crystal  symmetry  case  functional  remark  result
Mg3SeO6  R-3  -  MACE-MPA-0+D3(BJ) (machine-learned potential)  -  elastic constant C44 76.74 GPa; highest zone-centre vibration of the computed cell 711.5 cm⁻¹; Poisson's ratio (Hill average) 0.269; longitudinal speed of sound in a polycrystal 7.825 km/s; transverse speed of sound in a polycrystal 4.400 km/s; elastic Debye temperature 668.6 K
NbSi7C8  P3m1  Ga_Si center (site 6 of 7), 14.3% Ga doping  DFT (LDA)  doubtful  lattice constant c 20.82 Å; mean distance from the doped site to its 4 nearest neighbours 1.988 Å; change in volume per atom 2.896 %